Computed values

Within r²SCAN, the neutral P_In defect (site 4 of 4) in In8P5As2Sb (Amm2, no. 38) (32-atom simulation cell, with respect to the elemental phases) (remark: doubtful) is found to have a formation energy of 2.5 eV.
The neutral Hf_Ir defect in ScHfIrPd (F-43m, no. 216) (32-atom simulation cell, with respect to the elemental phases) was studied in MS1 (remark: doubtful: it includes the strain energy of another functional's geometry), where its formation energy equals 3.4 eV.
The neutral W_Ru defect (next to 8 Ru, 2 Ta and 2 W) in TaWRu6 (P4/mmm, no. 123) (32-atom simulation cell, with respect to the elemental phases) was studied in r²SCAN, where its formation energy equals 0.7 eV.
Within mBEEF, the neutral V_Ta defect (next to 8 Ta) in Ta3Nb (P4/mmm, no. 123) (32-atom supercell, Ta-rich conditions) (remark: doubtful: it includes the strain energy of another functional's geometry) is found to have a formation energy of 3.4 eV.
The neutral Pt_Al defect (site 2 of 2) in NbPt12Al3 (P4/mmm, no. 123) (32-atom simulation cell, with respect to the elemental phases) was studied in HSE06 (remark: doubtful: it includes the strain energy of another functional's geometry), where its formation energy equals 3.5 eV.
Within r²SCAN, the neutral v_Al defect in Zr2VAl3 (R-3m, no. 166) (24-atom simulation cell, with respect to the elemental phases) is found to have a formation energy of 3.0 eV.
The neutral V_Sb defect (site 2 of 6) in In7GaSb8 (Pmm2, no. 25) (32-atom simulation cell, with respect to the elemental phases) was studied in WC (remark: doubtful: it includes the strain energy of another functional's geometry), where its formation energy equals 2.1 eV.
Within optB88-vdW, the neutral V_S defect (next to 1 Mo and 2 Ta) in TaMoS2Se2 (Pmc2_1, no. 26) (24-atom simulation cell, with respect to the elemental phases) (remark: doubtful: it includes the strain energy of another functional's geometry) is found to have a formation energy of 3.3 eV.
The neutral C_i defect in La5Pb3Se (P6_3/mcm, no. 193) (36-atom simulation cell, with respect to the elemental phases) was studied in HSE06 (remark: doubtful: it includes the strain energy of another functional's geometry), where its formation energy equals 1.6 eV.
Within rev-vdW-DF2, the neutral Li_i defect in TaSn2SSe5 (Cm, no. 8) (27-atom simulation cell, with respect to the elemental phases) (remark: doubtful: it includes the strain energy of another functional's geometry) is found to have a formation energy of -1.8 eV.
Within PBEsol, the neutral V_Pt defect (5-fold site) in La2Pt3AgSn4 (P-4m2, no. 115) (30-atom simulation cell, with respect to the elemental phases) is found to have a formation energy of 1.7 eV.
The neutral V_Pd defect in FePt6Pd (P4/mmm, no. 123) (32-atom simulation cell, with respect to the elemental phases) was studied in r²SCAN, where its formation energy equals 1.0 eV.
The neutral v_V defect in VAl4O7 (Cmcm, no. 63) (48-atom simulation cell, with respect to the elemental phases) was studied in r2SCAN+D3(BJ), where its formation energy equals 3.2 eV.
The neutral V_Ba defect in Ba4Sb3 (I-43d, no. 220) (28-atom supercell, Ba-rich conditions) was studied in rMS-RPBEl (remark: doubtful: it includes the strain energy of another functional's geometry), where its formation energy equals 3.5 eV.
Within r²SCAN, the neutral Te_S defect (site 1 of 3) in Cd4Hg2S5Te (C222, no. 21) (24-atom simulation cell, with respect to the elemental phases) is found to have a formation energy of 0.6 eV.
Within PET-OMat-S (machine-learned potential), a neutral Rh-on-Ir antisite in Mg4IrRhSn2 (P-6m2) (32-atom cell, from the pure elements) is found to have a formation energy of -0.2 eV.
Within PET-MAD-S 1.6 (machine-learned potential), the neutral V_Au defect (next to 1 In and 8 Mg) in Mg3Au2In (Pmc2_1, no. 26) (24-atom simulation cell, with respect to the elemental phases) is found to have a formation energy of 1.8 eV.
Within rev-vdW-DF2, the neutral W_Se defect (site 2 of 2) in NbW3S4Se4 (P-6m2, no. 187) (36-atom simulation cell, with respect to the elemental phases) is found to have a formation energy of 4.5 eV.
The neutral Cu_Si defect in Zr2Cu2GeSiSb2 (P-4m2, no. 115) (32-atom simulation cell, with respect to the elemental phases) was studied in BEEF-vdW (remark: doubtful: it includes the strain energy of another functional's geometry), where its formation energy equals 0.7 eV.
A neutral S vacancy (site 5 of 10) in KTaS5 (P21/c) (56-atom cell, from the pure elements) was studied in TM (remark: doubtful: it includes the strain energy of another functional's geometry), where its formation energy equals 0.8 eV.
The neutral V_Hf defect in HfWSi (Pnma, no. 62) (24-atom simulation cell, with respect to the elemental phases) was studied in rev-vdW-DF2 (remark: doubtful: it includes the strain energy of another functional's geometry), where its formation energy equals 3.9 eV.
The neutral Ta_V defect in Ta4V3 (P6/mmm, no. 191) (28-atom supercell, V-rich conditions) was studied in HSE06 (remark: doubtful: it includes the strain energy of another functional's geometry), where its formation energy equals 0.5 eV.
Within r2SCAN+rVV10, a neutral Li vacancy in Li2PdBr6 (P-31m) (27-atom cell, from the pure elements) is found to have a formation energy of 4.4 eV.
The neutral V_Sn defect (site 2 of 6) in La2Sn5 (P2/m, no. 10) (28-atom supercell, La-rich conditions) was studied in r²SCAN, where its formation energy equals 0.1 eV.